Within PBE, rhombohedral Sb (R-3m) is found to have a min. optical phonon freq. at Γ (imag. as negative) of 102.6 cm⁻¹.

Within PBE, Heusler ZnCo2Ge is found to have a net magnetization of 0.04 μB per atom.